SevenNet-0 (machine-learned potential) gives Co7Ti (space group Fm-3m) a formation energy from the elements of -0.11 eV per atom.
DFT (LDA) gives Ni2Pt5Co2Pd (space group P2/m) (remark: doubtful: it includes the strain energy of another functional's geometry) a formation energy from the elements of -0.04 eV per atom.
DFT-HSE06 predicts that Ni2FeS4 (space group C2/m) (remark: doubtful: it includes the strain energy of another functional's geometry) has a formation energy from the elements of -0.33 eV per atom.
MACE-MPA-0 (machine-learned potential) predicts that Al5Ni2La (space group Immm) has a formation energy from the elements of -0.61 eV per atom.
DFT (LDA) predicts that Cd3ZnS2Se2 (space group P3m1) (remark: doubtful: it includes the strain energy of another functional's geometry) has a formation energy from the elements of -0.60 eV per atom.
HSE06+D3(BJ) predicts that C18H12AgS12 (space group P-1) has a formation energy from the elements of 0.07 eV per atom.
DFT (LDA) predicts that TaMo3SSe7 (space group Pm) (remark: doubtful: it includes the strain energy of another functional's geometry) has a formation energy from the elements of -0.76 eV per atom.
optB88-vdW gives SnMnAg2S4 (space group I-4) (remark: doubtful: it includes the strain energy of another functional's geometry) a formation energy from the elements of -0.45 eV per atom.
DFT-r2SCAN predicts that V6CrGe (space group P3) has a formation energy from the elements of -0.18 eV per atom.
DFT-PBEsol predicts that Sn2CoMg (space group Cmcm) has a formation energy from the elements of -0.17 eV per atom.
MACE-MPA-0 (machine-learned potential) predicts that RuCs4O4 (space group C2/m) has a formation energy from the elements of -1.29 eV per atom.
DFT-r2SCAN gives RhLaSiP (space group P4/nmm) a formation energy from the elements of -1.31 eV per atom.
LAK gives Sr4PbO5 (space group I4/mmm) (remark: doubtful: it includes the strain energy of another functional's geometry) a formation energy from the elements of -2.67 eV per atom.
DFT-r2SCAN predicts that TaMgO2 (space group C2/m) has a formation energy from the elements of -2.30 eV per atom.
PET-MAD-S 1.6 (machine-learned potential) gives CaAu4P2 (space group Cmmm) a formation energy from the elements of -0.36 eV per atom.
DFT (LDA) predicts that C5H4N2O3Se2 (space group P-1) (remark: doubtful: it includes the strain energy of another functional's geometry) has a formation energy from the elements of -0.46 eV per atom.